Calculated properties

## Zr6IrZn5 (Cmmm, #65)
r2SCAN results
abs. cross section per particle volume (small sphere in water, 400–700 nm): 14 μm²/μm³
abs. cross section per particle volume (small sphere in water, 700–1350 nm): 4.4 μm²/μm³

## La2Pt4GaAl (P-3m1, #164)
r2SCAN results
abs. cross section per particle volume (small sphere in water, 400–700 nm): 19 μm²/μm³
abs. cross section per particle volume (small sphere in water, 700–1350 nm): 6.6 μm²/μm³

## Mg14AlSi (P-6m2)
r2SCAN results
abs. cross section per particle volume (small sphere in water, 400–700 nm): 5.6 μm²/μm³
abs. cross section per particle volume (small sphere in water, 700–1350 nm): 1.5 μm²/μm³

## Pd2AuGa8 (C2/m)
r2SCAN results
abs. cross section per particle volume (small sphere in water, 400–700 nm): 9.2 μm²/μm³
abs. cross section per particle volume (small sphere in water, 700–1350 nm): 2.7 μm²/μm³